r2SCAN gives LiAlGeSiN₄ (space group Pc) a signed distance to the hull of all other phases (positive above) of -6 meV/atom.
r2SCAN+rVV10 gives NbS (space group P4/nmm) an incompressibility of 149 GPa.